With r2SCAN+D3(BJ)-ATM, we obtain for the (010) surface of ZrO2 (C2/m) (11.8 Å film) an ionization potential of 6.7 eV. With GGA-PBEsol, we obtain for the (101) surface plane of K₃OBr (P4/mbm) (10.6 Å film) an ionization potential of 1.7 eV. With HSE06, we obtain for the (112̄0) surface plane of InAl₂P₂Sb (P3m1) (6.1 Å film) an ionization potential of 5.4 eV. With optB88-vdW, we obtain for the (001) surface plane of NiSiO₃ (C2/c) (9.7 Å film) (remark: doubtful: the cells may differ in a second way, such as a distortion that only some of them made, so their differences needn't come from the stated change) an ionization potential of 6.2 eV. Calculations on the (010) surface plane of BaCu₂HfSe₄ (I222) (11.5 Å film) with r²SCAN yield an ionization potential of 5.7 eV. With GGA-PBEsol, we obtain for the (112̄0) surface plane of In₄N₃As (P3m1) (3.7 Å film) an ionization potential of 5.4 eV. Calculations on a freestanding sheet of HfSnPtSe₆ with r²SCAN yield an ionization potential of 6.1 eV. Calculations on the (112̄0) surface plane of InAlO₃ (R3c) (5.1 Å film) with HISS yield an ionization potential of 7.9 eV. Calculations on a sheet of SbVS4 (C2/m) (2 layers) with HSE06+D3(BJ) yield an ionization potential of 6.7 eV. Calculations on the (110) surface plane of RbLiZnO₂ (C2/m) (12.7 Å film) with GAM yield an ionization potential of 3.3 eV. Calculations on the (100) surface of Mg2SSe (Pmmn) (5.6 Å film) with GGA-PBEsol yield an ionization potential of 4.7 eV. With optB88-vdW, we obtain for the (110) surface plane of K₂LiGaAs₂ (Cmce) (14.4 Å film) an ionization potential of 3.6 eV. Calculations on the (112̄0) surface plane of PbHfO₃ (R3̄) (11.3 Å film) with HSE06 yield an ionization potential of 6.6 eV. Calculations on the (111) surface plane of Cs₂NpBr₆ (Fm3̄m) (12.7 Å film) with HSE06 yield an ionization potential of 7.1 eV. With HSE06, we obtain for the (100) surface plane of ordered Cd₀.₆Zn₀.₄Te (I4̄m2) (6.7 Å film) an ionization potential of 5.7 eV. Calculations on a sheet of Sb6STe8 (Cm) (1 layer) with HSE06+D3 (remark: doubtful) yield an ionization potential of 5.4 eV. Calculations on the (110) surface plane of K₃BP₂ (C2/c) (12.3 Å film) with r²SCAN yield an ionization potential of 2.9 eV. With HISS, we obtain for a film, in (112̄0) orientation, of BaPdP (about 8 Å thick (on the ordered crystal's own axes), with Ca for the outermost Ba) an ionization potential of 4.0 eV. With LDA, we obtain for the (110) surface of BiNbO4 (Cmc21) (3.8 Å film) an ionization potential of 7.2 eV. Calculations on the (100) surface plane of ordered AlP₀.₂₅As₀.₅Sb₀.₂₅ (I4̄2m) (8.6 Å film) with r²SCAN yield an ionization potential of 5.0 eV. Calculations on a (11-20) film of Cs3K2AuAs2 (about 9 Å thick (on the ordered crystal's own axes), with Ag for the outermost Au) with rev-vdW-DF2 yield an ionization potential of 2.7 eV. With rVV10, we obtain for a freestanding sheet of ordered PtSe₁.₅Te₀.₅ (Pm) (1 layer) (remark: doubtful) an ionization potential of 5.1 eV. Calculations on a freestanding sheet of ScSbSe₃ (P2₁/m) (1 layer) with BEEF-vdW yield an ionization potential of 5.8 eV. With HISS, we obtain for the (112̄0) surface plane of AcCuTeO₆ (P312) (10.4 Å film) an ionization potential of 7.9 eV.